[HISS] orthorhombic Cr2InGaO8 (space group Imm2, no. 44), using the Mo2InGaO8 cell parameters (remark: doubtful: the cell isn't fully relaxed): largest local spin magnetic moment μ_spin = 2.320 Bohr magnetons
[HSE06] orthorhombic TaNb2AsP2 (space group Imm2, no. 44): theoretical energy gap = 0.00 eV